First-principles data

crystal & space group & functional & formation energy [eV/atom] \\
\hline
MnGaAl₃ & Imma, orthorhombic & r2SCAN & -0.08 \\